Calculated properties

Crystal; Symmetry; System; Functional; Volume [Å³ per atom]
NiZr2GeSi; C2/m, no. 12; (001) plane strained biaxially by +1.2%; GGA-PBEsol; 16.3